DFT results

Crystal, Space group, Method, Volume [Å³ per atom]
WPdF8, "Cmcm, #63", r²SCAN+U+rVV10, 15